First-principles data

| Crystal | Space group | Theory | Energy above hull [meV/atom] | Density [g/cm³] |
|---|---|---|---|---|
| CrInBr$_6$ | C2 | r2SCAN+U+rVV10 | 7 | 4.64 |